Crystal & Case & Theory & Remark & Result \\
\hline
reactant complex of the gas-phase reaction Mo(MeCp)(CO)(NO) + SiH3OH → MoH(OSiH3)(MeCp)(CO)(NO) & singlet; second reactant: a molecular model of a lone silanol, in its smallest model; surface modeled: silica & ωB97X-D3(BJ) & - & relative entropy at 298 K and 1 bar (vs. separated reactants) -184.2 J/(mol K); molybdenum–silicon interatomic distance for the additional bond joining the reactants 2.48 Å; order of the additional molybdenum-silicon bond between the two reacting species from Mayer analysis 0.76; molybdenum–hydrogen interatomic distance for the additional bond joining the reactants 1.73 Å; order of the additional molybdenum-hydrogen bond between the two reacting species from Mayer analysis 0.60; Hirshfeld charge of the first reactant fragment 0.15 e \\
a-InGaZnO4 model prepared by cooling at 3 K/ps & O atom (neighbours Ga at 1.81 Å (which has 4 O), Ga at 1.84 Å (4 O), Zn at 1.92 Å (4 O)), quenched, defect-free, sample ID 4, 1 eV broadening applied, energy calibrant: measured ZnO peak & LAK with a full core hole on r2SCAN geometries & not checked against measurements; a learned potential made the glass & O K-edge absorption cross section at the 1st of 3 peaks 1.11 Mb; σ_peak (O K-edge, 2nd of 3 peaks) 0.79 Mb; O K-edge NEXAFS cross section at the 3rd of 3 maxima 0.42 Mb \\
a-In–Ga–Zn–O with cation ratio In:Ga:Zn = 3:1:2 & In atom (bonded to 6 O; 3.02 Å from the defect) at interstitial H (charge -1; as a hydroxyl; nearest metals Zn at 2.3 Å, Ga at 2.4 Å, Zn at 2.7 Å, In at 2.8 Å and Ga at 2.8 Å) & LAK on r2SCAN geometries & such values missed their lab check, which had only other elements; a learned potential made the glass; it may ionize in a larger cell; metals trap two of the electrons, and in HSE06 such forms are almost never as stable as charge +1; includes a lasting rearrangement of the glass & indium-115 quadrupolar coupling C_Q -264 MHz \\
amorphous indium-gallium oxide (1:1 In:Ga) & O atom (of a hydroxyl; neighbours Ga at 2.04 Å (which has 5 O), In at 2.09 Å (6 O); H at 0.982 Å; 0.98 Å from the defect) at interstitial H (charge +1; as a hydroxyl; nearest metals In at 2.7 Å, Ga at 2.7 Å, In at 2.7 Å, Ga at 2.8 Å and In at 2.9 Å) & LAK ΔSCF on r2SCAN geometries & a learned potential made the glass; includes a lasting rearrangement of the glass; without the cell's charged background, about 0.2 eV higher per unit of positive charge & EB(O 1s) − ⟨EB(O 1s, defect-free film)⟩ 0.66 eV \\